{"compound": "VNbMoP3", "space_group": "R3", "system": "+0.8% biaxial strain in the (0001) plane", "method": "GGA-PBEsol", "remark": "without LO-TO splitting", "highest Γ-point phonon frequency [1/cm]": 417}
{"compound": "monoclinic ordered Hg₀.₇₅Zn₀.₂₅Se₀.₂₅Te₀.₇₅", "space_group": "#8", "method": "Stillinger-Weber (force field)", "remark": "without LO-TO splitting", "highest Γ-point phonon frequency [1/cm]": 280}
{"compound": "orthorhombic ordered Cs₀.₇₅Rb₀.₂₅Cl", "space_group": "#65", "method": "PET-OMat-S (machine-learned potential)", "remark": "without LO-TO splitting", "highest Γ-point phonon frequency [1/cm]": 135}
{"compound": "kesterite Ag₂ZnSiS₄", "system": "[110] axis strained uniaxially by -0.8%", "method": "r²SCAN", "remark": "without LO-TO splitting", "highest Γ-point phonon frequency [1/cm]": 497}
{"compound": "trigonal K₂CuIrH₆", "space_group": "#164", "system": "-0.5% equibiaxial strain in (0001)", "method": "GGA-PBEsol", "remark": "without LO-TO splitting", "highest Γ-point phonon frequency [1/cm]": 1955}
{"compound": "Mg2Cd2SSe3", "space_group": "P3m1", "system": "+2% biaxial strain in the (11-20) plane, other dimensions held", "method": "r²SCAN", "remark": "without LO-TO splitting", "highest Γ-point phonon frequency [1/cm]": 338}
{"compound": "orthorhombic CsAuHgTe₂", "space_group": "#67", "method": "MACE-MPA-0 (machine-learned potential)", "remark": "without LO-TO splitting", "highest Γ-point phonon frequency [1/cm]": 186}
{"compound": "Ta2NbWRu2", "space_group": "Cmmm", "system": "+1.5% uniaxial strain along [001]", "method": "GGA-PBEsol", "remark": "without LO-TO splitting", "highest Γ-point phonon frequency [1/cm]": 240}